Calculations on the (110) face of tetragonal Ti2ZnAl (P4/mmm) (9.9 Å film) with DFT-PBEsol yield a work function Φ of 4.0 eV.